Simulation summary

According to r2SCAN meta-GGA, Sr$_3$Bi$_2$Mn$_2$O$_9$ [Fmm2, #42] has a ΔH$_f$ of -2.24 eV atom⁻¹.
According to DFT (PBE), V2Fe7Al3 [I4/mmm] has a ΔH$_f$ of -0.33 eV atom⁻¹.
In the lab, MgTi2O5 (Cmcm) shows a formation enthalpy of -2509.3 kJ/mol, or -3.251 eV/atom (298 K, solution calorimetry). At the DFT (PBE) level, karrooite (magnesium dititanate) shows a ΔH$_f$ of -3.00 eV atom⁻¹.
At the r2SCAN meta-GGA level, Ga$_5$O$_6$ [P2/m, #10] shows a ΔH$_f$ of -1.78 eV atom⁻¹.
At the r2SCANh level, BeAl$_2$S$_4$ [Pnma, #62] shows a ΔH$_f$ of -1.28 eV atom⁻¹.
At the r2SCAN+U level, Mn$_3$ReO$_6$ [P2$_1$/c, #14] shows a ΔH$_f$ of -1.93 eV atom⁻¹.
At the r2SCAN meta-GGA level, GdMgSn [I4/mmm, #139] shows a ΔH$_f$ of -0.65 eV atom⁻¹.
According to r2SCAN meta-GGA, KAu$_2$Bi [P6$_3$/mmc, #194] (spin-unpolarized) has a ΔH$_f$ of -0.19 eV atom⁻¹.
According to HSE06 hybrid DFT, Li$_2$HfTeO$_6$ [R3, #146] has a ΔH$_f$ of -2.19 eV atom⁻¹.
At the DFT (PBE) level, B2 TiBe shows a ΔH$_f$ of -0.14 eV atom⁻¹.
At the r2SCAN meta-GGA level, Tm$_5$Re$_2$O$_{12}$ [C2/m, #12] shows a ΔH$_f$ of -3.25 eV atom⁻¹.
According to r2SCAN meta-GGA, BeB [P4/nmm, #129] has a ΔH$_f$ of 0.58 eV atom⁻¹.
According to r2SCAN+rVV10, Au5S2Br [Imma] has a ΔH$_f$ of 0.02 eV atom⁻¹.
At the r2SCAN+U level, MoOF2 [Imma] shows a ΔH$_f$ of -2.33 eV atom⁻¹.
At the r2SCAN+U level, NiFeO(SO$_4$) [C2/c, #15] shows a ΔH$_f$ of -1.47 eV atom⁻¹.
According to r2SCAN meta-GGA, Li$_2$MgHfO$_4$ [I-4m2, #119] has a ΔH$_f$ of -2.98 eV atom⁻¹.